RPBE ΔSCF on r2SCAN+rVV10 geometries predicts that a surface Ti atom (bonded to H and 8 Si, and to C and Al of the adsorbate; 0.1 Å above the adsorbate-free surface's top heavy atom) beside reacted AlMe2Cl (inserted into a surface bond) on bare C54-TiSi2(001) (coverage 0.64 per nm²) (remark: its lab check passed, but had no case like this; the thin slab distorts; the surface is metastable, as it has a lower form; its calibration, in a metal, may not carry over; other products may be lower) has a Ti 2p3/2 BE (vs. E_F, one-point calibration to experiment) of 454.02 eV.
PBEsol ΔSCF on r2SCAN geometries predicts that a Ti atom (bonded to 4 N at 2.08 to 2.12 Å; 2.1 Å from the defect's centre; 2.1 Å into the electrode from the electrode's outer plane) at an N vacancy (4.2 Å into the electrode from the electrode's outer plane) in a stack of amorphous SiO2 between TiN(001) electrodes with 1.7 more O per nm² (remark: atoms' shifts narrowly missed their lab check; one small model of the interface) has a Ti 2p3/2 BE (vs. E_F, calibrated to one measured line) of 454.90 eV, a Ti 2p core-electron binding energy (CEBE) minus its mean inside the electrode without the defect of -0.64 eV, a Ti 2p binding energy shift due to initial-state effects, relative to the line averaged over the electrode interior before the defect is introduced of -0.59 eV and a ΔE_B(Ti 2p), final-state component, with zero at the mean line inside the electrode of the defect-free stack of -0.05 eV.
r2SCAN ΔSCF on r2SCAN+rVV10 geometries gives a surface Ti atom (bonded to 5 N, and to O of the adsorbate; 0.1 Å below the adsorbate-free surface's top heavy atom; one of 3 alike) beside intact adsorbed tricarbonyl(1,3-cyclohexadiene)ruthenium on bare TiN(100) (coverage 0.86 per nm²) (remark: its lab check passed, but had no case like this; its calibration, in a metal, may not carry over) a Ti 2p3/2 BE (vs. E_F, one-point calibration to experiment) of 454.91 eV.
HSE06 ΔSCF on r2SCAN+rVV10 geometries predicts that a Ti atom (bonded to 4 N, and to N of the surface) of intact adsorbed Ti(NMe2)4 on amorphous Si3N4 bearing 4.3 NH2 groups and 4.3 NH groups per square nanometer (0.86 nm⁻² coverage) (remark: its lab check passed, but had no case like this; one small patch, and a learned potential made the glass; the surface is metastable, as it has a lower form; partly dissociated, with a bond stretched by over 18%; its calibration, in a metal, may not carry over; a bond of the surface opens; less sure, as electrons probably drifted into a level that the hole pulls down; less sure for a transition metal in a compound) has a Ti 2p3/2 BE (vs. E_vac of the adsorbate-free surface, one-point calibration to experiment) of 460.38 eV.
PBEsol ΔSCF on r2SCAN geometries gives a Ti atom (bonded to 6 N at 2.11 to 2.17 Å; 4.3 Å into the electrode from the electrode's outer plane) in a stack of stack of ZrO2 (monoclinic, (010) orientation) between TiN(001) electrodes with its oxygen content raised by 5.5 atoms/nm² (remark: atoms' shifts narrowly missed their lab check; one small model of the interface) a Ti 2p3/2 BE (vs. E_F, calibrated to one measured line) of 455.49 eV, a relative Ti 2p binding energy (mean line inside the electrode set to zero) of 0.00 eV, an initial-state component of the titanium 2p chemical shift from the mean peak position inside the electrode of 0.00 eV and a final-state (screening) contribution to the Ti 2p binding-energy shift, referenced to the electrode-interior average of 0.00 eV.
r2SCAN ΔSCF on r2SCAN+rVV10 geometries gives a surface Ti atom (bonded to 6 O, and to F of the adsorbate; 1.5 Å below the adsorbate-free surface's top heavy atom) beside reacted F2 (split into 2 × F (on Ti)) on pristine (101) facet of anatase TiO2 (0.86 nm⁻² coverage) (remark: its lab check passed, but had no case like this; its calibration, in a metal, may not carry over; other products may be lower; less sure for a transition metal in a compound) a Ti 2p3/2 BE (vs. E_vac of the adsorbate-free surface, one-point calibration to experiment) of 463.68 eV.
LAK ΔSCF on r2SCAN geometries gives a Ti atom (bonded to 1 O at 1.89 Å and 6 N at 2.07 to 2.33 Å; bonded to the added O; 2.1 Å into the electrode from the electrode's outer plane) at interstitial O (3.2 Å into the electrode from the electrode's outer plane) in a stack of HfO2 (amorphous) contacted on both sides by TiN(001) (remark: atoms' shifts narrowly missed their lab check; one small model of the interface; the stack has a lower, rebuilt form) a Ti 2p3/2 BE (vs. E_F, calibrated to one measured line) of 455.17 eV and a Ti 2p core-electron binding energy (CEBE) minus its mean inside the electrode without the defect of 0.12 eV.
PBEsol ΔSCF on r2SCAN geometries predicts that a Ti atom (bonded to 2 O at 2.11 to 2.48 Å and 3 Al at 2.75 to 3.00 Å; bonded to the added O; in the electrode's outer plane) at O on C's site (2.1 Å into the electrode from the electrode's outer plane) in a stack of Ti3AlC(001)/monoclinic HfO2(001)/Ti3AlC(001) (remark: atoms' shifts narrowly missed their lab check; one small model of the interface; the stack's own moments are left out) has a Ti 2p3/2 BE (vs. E_F, calibrated to one measured line) of 454.76 eV, a Ti 2p core-electron binding energy (CEBE) minus its mean inside the electrode without the defect of 0.18 eV, a Ti 2p binding energy shift due to initial-state effects, relative to the line averaged over the electrode interior before the defect is introduced of 0.53 eV and a ΔE_B(Ti 2p), final-state component, with zero at the mean line inside the electrode of the defect-free stack of -0.35 eV.